DFT results

When Rb4F2BrCl [P4/m] is calculated with DFT-PBEsol, the CBM effective mass is 0.42 m_0.
When HfZrS2TeSe [C2] is calculated with DFT-PBEsol, the CBM effective mass is 1.25 m_0.
We ran DFT-PBEsol on RbAgIn$_{2}$Br$_{8}$ [P-1] and found that its CBM effective mass is 0.36 m_0.
When Cd$_{2}$HgSTe$_{2}$ [Imm2] is calculated with SCAN (remark: doubtful: the gap is so narrow that the bands may be inverted), the CBM effective mass is 0.03 m_0.
When CdS (wurtzite, zincblende) is measured, the electron mass is 0.21 m_e (300 K). We ran PBEsol+D3(BJ) on zinc-blende CdS [F-43m] and found that its CBM effective mass is 0.13 m_0.
We ran DFT (LDA) on ordered Al$_{0.5}$In$_{0.5}$I$_{3}$O$_{9}$ [P3] (remark: doubtful) and found that its CBM effective mass is 0.88 m_0.
We ran PBE+D3(BJ) on ordered Al$_{0.75}$Ga$_{0.25}$Te$_{0.5}$Se$_{0.25}$S$_{0.25}$ [P3m1] and found that its CBM effective mass is 0.44 m_0.
We ran DFT-PBEsol on Cs$_{3}$AgCl$_{4}$ [Pm-3m] and found that its CBM effective mass is 0.42 m_0.